Simulation summary

[DFT-PBE] β-tin (I4_1/amd, no. 141): formation energy from the elements = 0.0 eV/atom [observed: Sn (grey tin, Fd-3m): formation enthalpy -2.09 kJ/mol (298 K, relative to white tin)]
[DFT-r2SCAN] tetragonal O4OsV (I4_1md, no. 109): formation energy from the elements = -1.9 eV/atom
[DFT-r2SCAN] tetragonal copper indium telluride (CuInTe2) (I-42d, no. 122): formation energy from the elements = -0.4 eV/atom [observed: formation enthalpy -107.1 kJ/mol]
[DFT-r2SCAN] triclinic AuCdF7 (P-1, no. 2): formation energy from the elements = -1.5 eV/atom